## NbPtSe₄ in #10
r²SCAN+D3(BJ) results
density of electronic states g(E) within roughly 0.2 eV on either side of the Fermi level: 0.551 states/eV per atom

## MgO in Fm-3m
DFT (LDA) results
Poisson's ratio (Voigt–Reuss–Hill average): 0.187
polycrystalline longitudinal elastic wave velocity v_l: 9.778 km/s
v_t (polycrystal): 6.066 km/s
θ_D from elastic constants: 956.7 K
measured: Poisson's ratio 0.18 (298 K), longitudinal speed of sound 9.692 km/s (periclase, 298 K, isotropic average from single crystal, ultrasonic interferometry), transverse speed of sound 6.046 km/s (rock salt, 298 K, Hill average from single-crystal constants, ultrasonic pulse), Debye temperature 946 K (calorimetric, low-temperature limit)

## ordered Ge₀.₄Si₀.₆ in #166
DFT (r2SCAN) results
mean atomic volume: 21 Å³/atom

## K₂NbO₆Sb in #25, (100) biaxial strain, ε = -3%
DFT-PBEsol results
electron band mass: 0.27 m₀

## CaO₆SrZr₂ in #121
WC results
calculated smallest direct gap: 3.744 eV

## ordered PdTe₀.₅Se₁.₅ in #4, (010) biaxial strain, ε = +2.4%
DFT-PBEsol results
mean atomic volume: 21 Å³/atom

## γ-magnesium orthosilicate, (001) biaxial strain, ε = -3%
DFT-PBE results
remark: doubtful
hole effective mass (harmonic mean over directions): 4.180 m₀

## Sb4GaVSe10 in Cm
DFT-PBE results
remark: without LO-TO splitting
highest Γ-point phonon frequency: 348 cm^-1

## CrF₅Mn in #15
DFT (r2SCAN) results
magnetization M: 1.1 μB per atom

## Y2ScInN4 in C2/m
PET-MAD-S 1.6+D3(BJ) (machine-learned potential) results
minimum optical phonon frequency ω_min at the Γ point (imaginary modes negative): 118.2 cm^-1

## GeBiGa3Te7 in P3m1, -0.75% biaxial strain in the (0001) plane
rVV10 results
remark: doubtful: the average over energy may be far from the value at the Fermi level itself, and can even change the other way
density of electronic states g(E) within roughly 0.4 eV on either side of the Fermi level: 0.449 states/eV per atom

## AgBi in #225
DFT-PBEsol results
density of electronic states g(E) within roughly 0.2 eV on either side of the Fermi level: 0.484 states/eV per atom
⟨v_F⟩: 11.65 10⁵ m/s

## As₂Ga₄PSb in #111, (001) biaxial strain, ε = +3%
GFN1-xTB (tight binding) results
strain energy: 10.58 meV/atom
average in-plane stress (tensile positive): 2.214 GPa

## ordered Ga₀.₅Al₀.₅ in #164
DFT-PBE results
density of electronic states g(E) within roughly 0.2 eV on either side of the Fermi level: 0.397 states/eV per atom

## Ag₆InSn in #123
revPBE results
mean atomic volume: 20 Å³/atom

## cotunnite (PbCl2) in Pnma
DFT-PBEsol results
minimum optical phonon frequency ω_min at the Γ point (imaginary modes negative): 23.81 cm^-1
mean high-frequency relative permittivity: 5.207
n_avg (long-wavelength limit, mean over directions): 2.282
measured: electronic permittivity 4.5 (square of refractive index), refractive index 2.199 (cotunnite, at 589 nm)